Q: What does DFT-PBEsol give for TiGe3O8 (space group P3m1, no. 156) (remark: doubtful: the cell and its end members may not have kept one structure)?
A: The formation energy referenced to the P63/mmc phases of TiO2 and GeO2 is -24.12 meV atom⁻¹.